First-principles data

Calculations on Ti₂Nb₄Ni₉ (P1̄, triclinic) with DFT-PBEsol yield a lowest q = 0 optical phonon frequency ν_opt (minus sign if imaginary) of 98.26 1/cm. Calculations on C₈H₁₈N₂Te₄ (C2/m, monoclinic) (biaxially strained by -0.75% in the (100) plane) with r2SCAN+D3(BJ) yield a hole conductivity effective mass (directional harmonic mean) of 1.068 m_e. With DFT-r2SCAN, we obtain for red lead (Pb₃O₄) (P4₂/mbc, tetragonal) (ε_biax = +2% in the (100) plane, all other strains zero) an E_strained − E_unstrained of 4.326 meV/atom and an average in-plane stress (σ_xx + σ_yy)/2 (tensile > 0) of 2.077 GPa. With DFT-PBEsol, we obtain for PbCd₄S₅ (I4/mmm, tetragonal) (remark: without LO-TO splitting) a highest phonon wavenumber at q = 0 (without LO–TO splitting) of 275 1/cm. Calculations on AlPSiS (P3m1, trigonal) with rev-vdW-DF2 yield a K_0 of 37 GPa. With SevenNet-l3i5 (machine-learned potential), we obtain for LuCu₆S₈ (Fm3̄m, cubic) a G_Hill of 8.13 GPa, a VRH Young's modulus of 23.53 GPa, an elastic tensor component C11 of 86.47 GPa, an elastic tensor component C12 of 66.75 GPa, an elastic tensor component C44 of 7.15 GPa and a ν (Hill average) of 0.447. With HSE06+BSE, we obtain for Sr₂LaNbO₆ (C2/m, monoclinic) (remark: doubtful) an E_B of the lowest-lying direct exciton of 1.009 eV, a lowest dipole-allowed exciton energy of 4.187 eV and a BSE refractive index at 589 nm of 2.123. With DFT-PBEsol, we obtain for ordered Ga₂Te₀.₅Se₂.₅ (C2, monoclinic) (remark: without LO-TO splitting) a highest phonon wavenumber at q = 0 (without LO–TO splitting) of 224 1/cm. Calculations on NaSeO4 (P-1) with DFT-r2SCAN yield a theoretical bandgap of 3.9 eV. With MACE-MPA-0 (machine-learned potential), we obtain for Ti₂CrAg (P4/mmm, tetragonal) (remark: doubtful: it relaxed to a cell whose proportions differ from the given one's by over 8%) a K_0 of 109 GPa. With MACE-MPA-0 (machine-learned potential), we obtain for AuAl8 (I4/mmm) (-0.75% biaxial strain in the (100) plane) an E_strained − E_unstrained of 0.527 meV/atom and an average in-plane stress (σ_xx + σ_yy)/2 (tensile > 0) of -0.663 GPa. Calculations on Mg₂ZnCdO₄ (P1, triclinic) (ordered, space group Cm) with DFT-PBEsol yield an energy relative to the ordered C2/m structure of 0.222 meV/atom. Calculations on indium suboxide (In₂O) (P3̄m1, trigonal) with DFT-PBEsol yield an atomic volume of 19 Å^3/atom. With DFT-r2SCAN, we obtain for Na₂LiCa₆N₃Se₃ (C2/m, monoclinic) (biaxially strained by +1.5% in the (100) plane) an a-axis lattice constant of 10.96 Å, a b-axis length of 6.848 Å, a c-axis length of 8.154 Å, a mass per unit volume of 3.117 g/cm³, a mean NN distance of 2.431 Å and a shortest Na nearest-neighbour distance of 2.286 Å. With DFT-HSE06, we obtain for Au₅Zn₄Al (P4/mmm, tetragonal) a theoretical bandgap of 0.0 eV. Calculations on PtPd₂NiGe₄ (Pm, monoclinic) with PBEsol+DMFT yield a maximum long-time d-shell magnetic moment in the paramagnetic phase of 0.047 μ_B, a largest instantaneous d-shell moment m_inst of 0.989 μ_B and a mass enhancement factor of 1.069.